{"compound": "MgAu3Al5", "space_group": "Imm2", "system": "temperature: melting, phases: both", "method": "ab initio molecular dynamics (r2SCAN, at a learned potential's melting point)", "remark": "with its light atoms made heavier", "average atomic diffusion coefficient in the melt at the calculated melting point (AIMD) [10⁻⁵ cm²/s]": 1.9}